DFT (r2SCAN) gives Hf2 Pd1 Zn3 [Fmmm, no. 69] an imaginary part of the interband dielectric function at 0.5 eV of 48, an imaginary part of the interband dielectric function at 0.75 eV of 28, an imaginary part of the interband dielectric function at 1 eV of 23, an imaginary part of the interband dielectric function at 1.25 eV of 24, an imaginary part of the interband dielectric function at 1.5 eV of 21 and an imaginary part of the interband dielectric function at 2 eV of 21.
r²SCAN+rVV10 gives As2 Au2 Na1 Rb3 [Pm, no. 6] a distance between the nearest gold and arsenic atoms of 2.50 Å, a distance between the nearest sodium and arsenic atoms of 3.16 Å, a distance between the nearest rubidium and arsenic atoms of 3.36 Å and a distance between the nearest rubidium and sodium atoms of 3.45 Å.